DFT results

Within r2SCAN+rVV10, polar orthorhombic Hf$_{0.5}$Zr$_{0.5}$O$_2$ (space group 29) with a cation-site Ce fraction of 6.25% ((111) thin film under +1% biaxial strain, one quasirandom Hf$_{15}$Zr$_{15}$Ce$_2$O$_{64}$ supercell) (remark: not checked against measurements) is found to have a mean static relative permittivity at constant strain of 25.2, a κ along the surface normal of the film (static, fixed strain) of 24.6, a direction-averaged optical permittivity of 5.03, a static dielectric constant for E ∥ a (long axis), clamped cell of 21.6, a static dielectric tensor component ε$_{22}$ at constant strain of 27.2 and an ε$_c$ at fixed strain (static, polar axis) of 26.8. Within LDA, tetragonal P42/nmc HfO$_2$ with Al and Nb substituting 6.25% and 6.25% of the cations, respectively (epitaxially strained to the (001) plane of the polar phase at +2% biaxial strain, in its own lowest-energy orientation, single Hf$_{28}$Al$_2$Nb$_2$O$_{64}$ SQS) (remark: the same calculation in r2SCAN+rVV10 missed its lab check; the tetragonal cell is distorted, and is tetragonal only on average) is found to have a mean static relative permittivity at constant strain of 25.7, a static ε^S$_{33}$ in the film frame, with the fourfold axis in the film plane of 29.0, a lowest principal clamped static permittivity ε^S of 17.3, an intermediate principal component of the static permittivity tensor (clamped) of 27.0 and a highest principal component of the static clamped-strain permittivity of 32.9.